PBEsol+D3 run on simple hexagonal silicon, P6/mmm starting geometry finished: reflectance at 589 nm = 69.94 %, refractive index at 589 nm = 5.140, extinction coefficient at 589 nm = 5.541, refractive index at 193 nm = 0.400, extinction coefficient at 193 nm = 2.811 [experimental value: Si (Fd-3m): refractive index = 3.5 (at 1300 nm)]
DFT (PBEsol) run on Sb4MnSe8 in R-3m, +0.8% biaxial strain in the (0001) plane finished: density of states within about 0.4 eV of the Fermi level = 0.401 states/eV per atom, spin polarisation near the Fermi level = 12.97 %, largest spin moment on one atom = 3.716 μB, energy relative to the unstrained cell = 0.770 meV/atom, mean in-plane stress, positive in tension = 0.674 GPa